[DFT (r2SCAN)] amorphous In-Zn-O with In:Zn = 1:2, Zn atom (neighbours O at 1.91, 1.92 and 2.10 Å; nearest metal Zn at 2.78 Å; 1.91 Å from the defect) at an O vacancy (charge +1; the missing O was bonded to 1 In and 2 Zn; nearest metals Zn at 1.9 Å, Zn at 1.9 Å, In at 2.1 Å, Zn at 3.3 Å and Zn at 3.4 Å) (remark: not checked against measurements; a learned potential made the glass; the isotropic part lacks core polarization; this form is never the stable one in HSE06): isotropic HFCC of ⁶⁷Zn = 126 MHz, principal value of A(⁶⁷Zn) with the smallest magnitude = 119 MHz, ⁶⁷Zn hyperfine principal value (intermediate in magnitude) = 121 MHz, ⁶⁷Zn hyperfine coupling Azz (largest-magnitude principal value) = 138 MHz